LDA predicts that Ta10NiPt in C2/m (remark: doubtful: it includes the strain energy of another functional's geometry) has a Ta5Pt–Ta5Ni mixing energy (Cmmm endmembers as reference) of 0.273 meV/atom.